Calculated properties

PET-OMAD-S (machine-learned potential) gives a neutral Mo-on-W antisite in WMoRu6 (space group P-3m1) (48-atom cell, from the pure elements) a formation energy of 0.04 eV.
PBEsol+D3(BJ) predicts that a neutral vacant Br site in Ca2H3Br (space group P-3m1) (54-atom cell, from the pure elements) (remark: doubtful: it includes the strain energy of another functional's geometry) has a formation energy of 4.69 eV.
optB88-vdW gives neutral interstitial Cu in YScIn2N4 (space group C2/m) (32-atom cell, from the pure elements) (remark: doubtful: it includes the strain energy of another functional's geometry) a formation energy of 4.72 eV.
r2SCAN gives neutral P on the Al site (next to 1 As and 3 P) in Ga3Al3P5As (space group P2) (24-atom cell, from the pure elements) a formation energy of 3.44 eV.
SOGGA11 predicts that a neutral vacant Cu site (next to 2 Cu, 4 Pt and 6 Zn) in Pt2Cu3Zn3 (space group Pmmm) (32-atom cell, from the pure elements) (remark: doubtful: it includes the strain energy of another functional's geometry) has a formation energy of 0.58 eV.
r2SCAN gives a neutral Ta-on-Zr antisite (site 2 of 4) in Zr2Ta2AlC3 (space group P3m1) (48-atom cell, from the pure elements) a formation energy of 0.21 eV.
HSE06 predicts that a neutral vacant Se site (site 1 of 4) in RbTi5Se8 (space group C2/m) (28-atom cell, from the pure elements) (remark: doubtful: it includes the strain energy of another functional's geometry) has a formation energy of 3.56 eV.
HSE06 predicts that a neutral vacant Ir site in IrRhNiAl3 (space group P3m1) (36-atom cell, from the pure elements) (remark: doubtful: it includes the strain energy of another functional's geometry) has a formation energy of 1.66 eV.
r²SCAN+D3(BJ) gives a neutral O vacancy in MgCu6O8 (space group Fm-3m) (30-atom cell, from the pure elements) a formation energy of 2.21 eV.
PET-MAD-S 1.6 (machine-learned potential) predicts that neutral Ta on the Hf site (next to 3 S and 3 Se) in Hf2TaS2Se4 (space group P3m1) (36-atom cell, from the pure elements) (remark: doubtful: it includes the strain energy of another functional's geometry) has a formation energy of 1.97 eV.
PBEsol predicts that neutral Yb on the Al site (14-fold site) in YbCu4Al8 (space group Immm) (26-atom cell, from the pure elements) (remark: doubtful: it relaxed to a cell whose proportions differ from the given one's by over 8%) has a formation energy of 0.83 eV.
HSE06 gives a neutral vacant As site in Ga3AlP3As (space group Pmm2) (32-atom cell, from the pure elements) (remark: doubtful: it includes the strain energy of another functional's geometry) a formation energy of 3.77 eV.
PBEsol predicts that neutral Se on the Ta site in TaSe4 (space group C2/c) (30-atom cell, Se-rich) has a formation energy of 2.00 eV.
r²SCAN+SOC gives a neutral vacant Al site in YSc2Al (space group P4/mmm) (32-atom cell, from the pure elements) (remark: doubtful: it includes the strain energy of another functional's geometry) a formation energy of 3.43 eV.
PBEsol gives neutral Hg on the Te site in KNaHgTe2 (space group I-4m2) (25-atom cell, from the pure elements) a formation energy of 1.08 eV.
r²SCAN+rVV10 predicts that a neutral vacant Br site in MgMnBi2S4Br2 (space group C2/m) (30-atom cell, from the pure elements) (remark: not the ground state; doubtful: it includes the strain energy of another functional's geometry) has a formation energy of 3.73 eV.